First-principles data

| Compound | Symmetry | Case | Method | Remark | Result |
|---|---|---|---|---|---|
| an extra Sc atom in hydrogenated amorphous silicon nitride (SiN:H) with 20% H | - | charge +1, Fermi level at mid-gap, mean over cells' lowest sites | r2SCAN+rVV10 on r2SCAN geometries | not checked against measurements; the glass is a bond-switching model; the guest binds to a flaw of the glass in some cells | solution energy (against bulk Sc) -2.05 eV; solution energy (against a free Sc atom) -6.25 eV |
| hexagonal TaN (tantalum(III) nitride) | #189 | Si_N | RPBE on r2SCAN geometries | not checked against measurements; may not be converged with the cell's size | solution energy (against bulk Si and N2) 5.57 eV |
| hexagonal NbN (niobium(III) nitride) | #187 | Ir_N | RPBE on r2SCAN geometries | not checked against measurements | solution energy (against bulk Ir and N2) 8.52 eV |
| hexagonal Ta₅N₆ | #193 | Gaᵢ | PBEsol on r2SCAN geometries | not checked against measurements | solution energy (against bulk Ga) 2.95 eV |
| Nb4N3 | I4/mmm | interstitial Pd | PBEsol on r2SCAN geometries | not checked against measurements | solution energy (against bulk Pd) 3.90 eV |
| hexagonal NbSi₂ (niobium disilicide) | #180 | Sb_Si, chemical potentials bounded by the elemental phases or spontaneous vacancy formation, competing compounds not considered | optB86b-vdW on r2SCAN geometries | not checked against measurements | solution energy (Nb-rich, Sb from bulk Sb) 0.65 eV; solution energy (Si-rich, Sb from bulk Sb) 1.45 eV |
| single interstitial Ir atom in a-Sc₂O₃ | - | for q = 0, averaged over cells with only the lowest-energy site of each counted | PBEsol on r2SCAN geometries | not checked against measurements; a learned potential made the glass | solution energy (against bulk Ir) 3.55 eV; solution energy (against a free Ir atom) -4.82 eV |
| cubic TaC (tantalum(IV) carbide) | #225 | Br bound to the C vacancy, Br neighboring 6 Ta and 12 C, vacancy creation included, reference states: Br₂(g) for added Br, elemental carbon for removed C | r²SCAN | not checked against measurements | solution energy (without zero-point energy) 5.41 eV; solution energy (with zero-point energy) 5.44 eV |
| Mo3Al | Pm-3n | Pd on Mo's site | PBEsol on r2SCAN geometries | not checked against measurements | solution energy (against bulk Pd and bulk Mo) 0.85 eV |
| Pd_i in a-SiCN:H ([H] = 39 at.%) | - | +1 charge state, Fermi level at the middle of the gap, averaged over supercells using the most stable site in each | r²SCAN | not checked against measurements; the glass is a bond-switching model | solution energy (against bulk Pd) 2.61 eV; solution energy (against a free Pd atom) -1.49 eV |
| trigonal W₂C (tungsten hemicarbide) | #162 | Oᵢ, most stable position, O coordination: 4 W + 3 C, O precursor: H₂O, by-product: H₂ | r2SCAN+rVV10 on rescaled r2SCAN geometries | not checked against measurements | solution energy (without zero-point energy) 1.90 eV; solution energy (with zero-point energy from r2SCAN) 1.69 eV |
| hexagonal TaB₂ (tantalum diboride) | #191 | Fe_Ta | RPBE on r2SCAN geometries | not checked against measurements | solution energy (against bulk Fe and bulk Ta) 1.00 eV |
| cubic RuSi (ruthenium monosilicide) | #221 | K_Ru | PBEsol on r2SCAN geometries | not checked against measurements; may not be converged with the cell's size | solution energy (against bulk K and bulk Ru) 7.53 eV |
| Sb atom dissolved interstitially in amorphous SiBCN with 8% H content | - | +4 charge state, Fermi level at the middle of the gap, averaged over supercells using the most stable site in each | DD-PBE0 on r2SCAN geometries | not checked against measurements; the glass is a bond-switching model; the guest binds to a flaw of the glass in some cells; the glass settled further in some cells | solution energy (against a free Sb atom) 2.80 eV |
| single interstitial Ir atom in a-Y₂Si₂O₇ | - | +1 charge state, Fermi level at the middle of the gap, averaged over supercells using the most stable site in each | r2SCAN+rVV10 on r2SCAN geometries | not checked against measurements; a learned potential made the glass; the glass settled further in some cells | solution energy (against bulk Ir) 3.30 eV; solution energy (against a free Ir atom) -4.28 eV |
| cubic Ni₃Si (trinickel silicide) | #221 | I bound to the Si vacancy, I coordinated by 12 Ni, vacancy formation energy included, I referenced to I2 gas and removed Si to elemental Si | PBEsol on rescaled r2SCAN geometries | not checked against measurements | solution energy (without zero-point energy) 4.15 eV; solution energy (with zero-point energy from r2SCAN) 4.17 eV |
| amorphous SiO2 of ordinary density, built by bond switching | - | one Cl2 molecule, at one cell's lowest site, centred 3.1 Å from the nearest atom of the undisturbed glass, closest contact Cl to O 2.68 Å | PBE0-D3(BJ) on r2SCAN+rVV10 geometries | not checked against measurements; the glass is a bond-switching model | solution energy (from the free gas, negative if bound) -0.55 eV |
| tetragonal TiAlN₂ | #141 | Cl bound to the Ti vacancy, Cl next to 6 N and 3 Ti and 1 Al, one Al atom moved from its own site to a site of Ti, including the vacancy's formation, Cl taken from HCl with release of H2, removed Ti referred to the pure element | PBEsol on rescaled r2SCAN geometries | not checked against measurements | solution energy (without zero-point energy) 9.14 eV; solution energy (with zero-point energy from r2SCAN) 9.16 eV |
| tetragonal IrO₂ (iridium(IV) oxide) | #136 | B bound to the Ir vacancy, B with 3 O neighbors, incl. vacancy formation, μ_B from α-B, μ_Ir from elemental Ir | r²SCAN | not checked against measurements | solution energy (without zero-point energy) -1.46 eV |
| an extra Ir atom in amorphous Ga2O3 | - | charge +3, Fermi level at mid-gap, mean over cells' lowest sites | r²SCAN | not checked against measurements; a learned potential made the glass; the glass settled further in some cells | solution energy (against bulk Ir) 1.12 eV; solution energy (against a free Ir atom) -5.99 eV |
| hexagonal Ti₃SiC₂ (titanium carbosilicide) | #194 | O bound to the Si vacancy, O coordinated by 3 Ti, vacancy formation energy included, O referenced to O₂ gas and removed Si to elemental Si | r²SCAN | not checked against measurements | solution energy (without zero-point energy) -2.04 eV; solution energy (with zero-point energy) -2.01 eV |
| cubic ScAl | #221 | Fe_Sc | optB86b-vdW on r2SCAN geometries | not checked against measurements; may not be converged with the cell's size | solution energy (against bulk Fe and bulk Sc) 1.36 eV |
| an extra Sr atom in porous organosilicate glass (SiCOH) with two methyl groups to three Si | - | charge 0, mean over cells' lowest sites | DD-PBE0 on r2SCAN geometries | not checked against measurements; the glass is a bond-switching model | solution energy (against a free Sr atom) -1.12 eV |
| excess Sn atom dissolved in OSG (SiCOH) with 1 methyl : 3 Si | - | for q = 0, averaged over cells with only the lowest-energy site of each counted | DD-PBE0 on r2SCAN geometries | not checked against measurements; the glass is a bond-switching model | solution energy (against a free Sn atom) -0.60 eV |
| trigonal Ni₂Al₃ | #164 | F bound to the Ni vacancy, F coordinated by 2 Al, vacancy formation energy included, F from HF releasing H₂, removed Ni referenced to elemental Ni | RPBE on rescaled r2SCAN geometries | not checked against measurements | solution energy (without zero-point energy) 1.57 eV; solution energy (with zero-point energy from r2SCAN) 1.51 eV |
| orthorhombic Ni₂Si (dinickel silicide) | #62 | Fe_Ni, lowest-energy inequivalent site | RPBE on r2SCAN geometries | not checked against measurements | solution energy (against bulk Fe and bulk Ni) 0.45 eV |
| cubic RhAl (rhodium aluminide) | #221 | La_Rh | PBEsol on r2SCAN geometries | not checked against measurements; may not be converged with the cell's size | solution energy (against bulk La and bulk Rh) 5.98 eV |
| single interstitial Mo atom in a-Sc₂O₃ | - | for q = 0, averaged over cells with only the lowest-energy site of each counted | PBEsol on r2SCAN geometries | not checked against measurements; a learned potential made the glass | solution energy (against bulk Mo) 3.84 eV; solution energy (against a free Mo atom) -3.28 eV |
| hexagonal MoC (molybdenum monocarbide) | #187 | Rh_Mo, chemical potentials bounded by the elemental phases or spontaneous vacancy formation, competing compounds not considered | RPBE on r2SCAN geometries | not checked against measurements | solution energy (Mo-rich, Rh from bulk Rh) 1.74 eV; solution energy (C-rich, Rh from bulk Rh) 1.37 eV |
| single Ni impurity atom in a borosilicate glass of composition four B to 15 Si | - | for q = 0, averaged over cells with only the lowest-energy site of each counted | HSE06 on r2SCAN geometries | not checked against measurements; the glass is a bond-switching model | solution energy (against a free Ni atom) -0.50 eV |
| an extra Ti atom in amorphous Ni60Nb40 | - | relaxed from the largest voids, mean over sites | RPBE on r2SCAN geometries | not checked against measurements; a learned potential made the glass | solution energy (against bulk Ti) 0.10 eV; solution energy at the easiest hop's saddle (against bulk Ti) 1.29 eV |
| amorphous Hf2Si2O5N2 | - | one He atom, at one cell's lowest site, centred 2.75 Å from the nearest atom of the undisturbed glass, closest contact He to O 2.76 Å | r2SCAN on r2SCAN+rVV10 geometries | not checked against measurements; a learned potential made the glass | solution energy (from the free gas, negative if bound) 0.03 eV |